single Cu adatom on α-cristobalite SiO2(101) with 4.9 F per nm², unreacted with the surface by r2SCAN+rVV10 (remark: this method missed its lab check) -> adsorption energy relative to the isolated gas-phase atom (positive = exothermic) 0.23 eV
single Mg atom adsorbed on the distorted bare (100) surface of cubic TaN, unreacted with the surface by RPBE (remark: the same calculation in r2SCAN+rVV10 missed its lab check; a soft, vacancy-free slab, unlike the real crystal) -> adsorption energy relative to the isolated gas-phase atom (positive = exothermic) 0.68 eV
single Ta adatom on a free monolayer of MoS2, with one top S in 16 missing, unreacted with the surface by DFT-PBEsol (remark: the same calculation in r2SCAN+rVV10 missed its lab check) -> adsorption energy relative to the isolated gas-phase atom (positive = exothermic) 6.80 eV
single W adatom on Si0.5Ge0.5(100)-(2×1), with one H on each dimer atom, surface reaction allowed by HSE06+D3(BJ)//r2SCAN+rVV10 (remark: the same calculation in r2SCAN+rVV10 missed its lab check; it reacts with the surface, and a lower structure may well be missing) -> adsorption energy relative to the isolated gas-phase atom (positive = exothermic) 4.01 eV
single aluminum adatom on bare WC(0001) ending in W, unreacted with the surface by r2SCAN+rVV10 (remark: this method missed its lab check) -> adsorption energy relative to the isolated gas-phase atom (positive = exothermic) 3.40 eV
a single Sn adatom on bare Si(100), with buckled dimers (p(2×2)), unreacted with the surface by rev-vdW-DF2 (remark: the same calculation in r2SCAN+rVV10 missed its lab check; may include a change of the surface itself; the program warned about an electronic state) -> adsorption energy relative to the isolated gas-phase atom (positive = exothermic) 3.18 eV
single adatom of W on a one-layer-thick WSe₂ sheet, unreacted with the surface by r2SCAN+rVV10 (remark: this method missed its lab check; rests on an intact structure that is metastable against reacting with the surface) -> adsorption energy relative to the isolated gas-phase atom (positive = exothermic) 1.18 eV
a single Zn adatom on bare AlN(10-10), unreacted with the surface by DFT-PBEsol (remark: the same calculation in r2SCAN+rVV10 missed its lab check) -> adsorption energy relative to the isolated gas-phase atom (positive = exothermic) 0.97 eV
a single Ni adatom on bare GaN(10-10), unreacted with the surface by HSE06+D3(BJ)//r2SCAN+rVV10 (remark: the same calculation in r2SCAN+rVV10 missed its lab check) -> adsorption energy relative to the isolated gas-phase atom (positive = exothermic) 2.47 eV
Rh monomer on bare MgO(100), unreacted with the surface by rev-vdW-DF2 (remark: the same calculation in r2SCAN+rVV10 missed its lab check) -> adsorption energy relative to the isolated gas-phase atom (positive = exothermic) 1.72 eV
single Mo adatom on chlorinated monoclinic HfO2(-111), with 2.3 terminal Cl and 6.9 bridging Cl per nm², surface reaction allowed by rev-vdW-DF2 (remark: the same calculation in r2SCAN+rVV10 missed its lab check; it reacts with the surface, and a lower structure may well be missing) -> adsorption energy relative to the isolated gas-phase atom (positive = exothermic) 2.43 eV
single adatom of Ir on a one-layer-thick MoTe₂ sheet, unreacted with the surface by DFT-PBEsol (remark: the same calculation in r2SCAN+rVV10 missed its lab check) -> adsorption energy relative to the isolated gas-phase atom (positive = exothermic) 4.26 eV
a single Cu adatom on monolayer MoSe2, unreacted with the surface by HSE06+D3(BJ)//r2SCAN+rVV10 (remark: the same calculation in r2SCAN+rVV10 missed its lab check) -> adsorption energy relative to the isolated gas-phase atom (positive = exothermic) 1.38 eV
single Ti adatom on monolayer h-BN, unreacted with the surface by DFT-PBEsol (remark: the same calculation in r2SCAN+rVV10 missed its lab check) -> adsorption energy relative to the isolated gas-phase atom (positive = exothermic) 1.12 eV
a single Bi adatom on Ru(0001), with a quarter layer of O in hcp hollows (2×2), unreacted with the surface by DFT-PBEsol (remark: the same calculation in r2SCAN+rVV10 missed its lab check) -> adsorption energy relative to the isolated gas-phase atom (positive = exothermic) 4.06 eV
single adatom of Sb on a one-layer-thick WS₂ sheet, unreacted with the surface by DFT-PBEsol (remark: the same calculation in r2SCAN+rVV10 missed its lab check) -> adsorption energy relative to the isolated gas-phase atom (positive = exothermic) 0.20 eV
single Ru adatom on hydroxylated α-Al2O3(0001), with 15.3 bridging OH per nm², unreacted with the surface by rev-vdW-DF2 (remark: the same calculation in r2SCAN+rVV10 missed its lab check; rests on an intact structure that is metastable against reacting with the surface) -> adsorption energy relative to the isolated gas-phase atom (positive = exothermic) 0.83 eV
single Cu atom adsorbed on Ir(111), unreacted with the surface by DFT-PBEsol (remark: the same calculation in r2SCAN+rVV10 missed its lab check) -> adsorption energy relative to the isolated gas-phase atom (positive = exothermic) 3.59 eV
isolated W atom on bare Ge(100) with tilted surface dimers in p(2×2) order, surface reaction allowed by r2SCAN+rVV10 (remark: this method missed its lab check; it reacts with the surface, and a lower structure may well be missing) -> adsorption energy relative to the isolated gas-phase atom (positive = exothermic) 5.48 eV
single Cu adatom on β-Si3N4(0001) with 6.0 Si-H and 6.0 NH per nm², unreacted with the surface by rev-vdW-DF2 (remark: the same calculation in r2SCAN+rVV10 missed its lab check) -> adsorption energy relative to the isolated gas-phase atom (positive = exothermic) 0.59 eV
silver adatom on graphene, unreacted with the surface by rev-vdW-DF2 (remark: the same calculation in r2SCAN+rVV10 missed its lab check) -> adsorption energy relative to the isolated gas-phase atom (positive = exothermic) 0.18 eV
Ir monomer on bare TaC(100), unreacted with the surface by DFT-PBEsol (remark: the same calculation in r2SCAN+rVV10 missed its lab check) -> adsorption energy relative to the isolated gas-phase atom (positive = exothermic) 6.46 eV
a single Ru adatom on TiN(111), with a full layer of O in the places of the next N, and H on one O in three, unreacted with the surface by DFT-PBEsol (remark: the same calculation in r2SCAN+rVV10 missed its lab check; rests on an intact structure that is metastable against reacting with the surface; an idealized termination) -> adsorption energy relative to the isolated gas-phase atom (positive = exothermic) 2.78 eV
a single Mg adatom on W(110), unreacted with the surface by r2SCAN+rVV10 (remark: this method missed its lab check) -> adsorption energy relative to the isolated gas-phase atom (positive = exothermic) 2.43 eV
a single Mo adatom on Pt(111), unreacted with the surface by DFT-PBEsol (remark: the same calculation in r2SCAN+rVV10 missed its lab check) -> adsorption energy relative to the isolated gas-phase atom (positive = exothermic) 5.44 eV
single Bi atom adsorbed on Mo(110), unreacted with the surface by r2SCAN+rVV10 (remark: this method missed its lab check) -> adsorption energy relative to the isolated gas-phase atom (positive = exothermic) 4.39 eV